Simulation summary

At the BEEF-vdW level, InGa2Se4 in P-42m (+1.2% biaxial strain in the (100) plane) shows a volume of 30 Å³ per atom. At the MACE-MPA-0 (machine-learned potential) level, Zn2GaGe in Pmma (remark: doubtful: it relaxed to a cell whose proportions differ from the given one's by over 8%; without LO-TO splitting) shows a highest zone-center phonon of 153 cm⁻¹. According to HSE06, Zn2MoO5 in C2 has a volume of 12 Å³ per atom. At the rMGGAC level, Nb3WAl2C2 in P3m1 shows a density of states within about 0.2 eV of the Fermi level of 0.341 states/eV per atom.